Simulation summary

Crystal & Symmetry & System & Method & Remark & Result \\
\hline
In$_{31}$MoSe$_{40}$S$_{8}$ & P1, no. 1 & - & r2SCAN+rVV10 & - & magnetic moment per atom 0.0 μB per atom \\
Cu$_{3}$Pa$_{7}$O$_{19}$ & P6$_{3}$/m, no. 176 & - & r2SCAN & - & average volume per atom 15 A^3/atom \\
NiZn$_{20}$Si$_{19}$P$_{40}$ & P1, no. 1 & - & r2SCAN & - & largest atom-resolved magnetic moment 0.94 Bohr magnetons; magnetization 0.02 T; spin polarization ratio at the Fermi energy (absolute value) 73 %; lowest energy among non-FM spin configurations, referenced to FM 6 meV per magnetic atom \\
K3CuS2 & R-3c & - & r2SCAN+rVV10, for its lowest face & - & E$_{surf}$ 0.32 J m-2; E$_{vac}$ − E$_{VBM}$ for this surface 2.73 eV \\
NaYSiO$_{4}$ & Pnma, no. 62 & (112) slab & r2SCAN & - & surface energy σ 1.2 J m-2 \\
Cu5Ta4O12 & C2/m & neutral O vacancy & r2SCAN & - & change in total cell magnetization due to one vacancy -2.03 Bohr magnetons \\
PbSn$_{3}$O$_{8}$ & P2/m, no. 10 & (100) slab & r2SCAN+rVV10 & - & surface energy σ 1.4 J m-2 \\
Ni$_{3}$SnGe$_{2}$ & P6/mmm, no. 191 & - & r2SCAN & - & volumetric mass density 8.24 g/cc; decomposition energy ΔE$_{d}$ (compound minus competing phases) 53 meV atom⁻¹; cohesive energy 4.36 eV per atom; D(E$_{F}$) 0.57 per eV per atom \\
Ta$_{3}$Co$_{4}$Zn & R$\bar{3}$m, no. 166 & - & r2SCAN & - & G 92 GPa; elastic modulus (E) 241 GPa \\
Y$_{7}$Cu$_{16}$TaO$_{32}$ & P2, no. 3 & - & r2SCAN+U & the magnetic order is undecided & magnetic moment per atom 0.2 μB per atom \\
W$_{3}$TeS$_{5}$ & P$\bar{6}$2m, no. 189 & elements: metals & r2SCAN+rVV10 & - & lowest E$_{f}$ (antisite pair) 9.13 eV \\
Ag$_{22}$Cu$_{8}$TiTa$_{8}$MoTe$_{36}$Se$_{4}$ & P$\bar{4}$, no. 81 & - & r2SCAN+rVV10 & - & bulk modulus B 26 GPa \\